First-principles data

Crystal & Symmetry & Case & Method & Volume per atom [Å3/atom] \\
\hline
rhombohedral B$_2$NP & R3m, no. 160 & Pm ordered phase, 50% dissimilar pairs & DFT-PBE & 8.9 \\
trigonal In$_3$NSb$_2$ & P3m1, no. 156 & - & PET-OMat-S (machine-learned potential) & 29.1 \\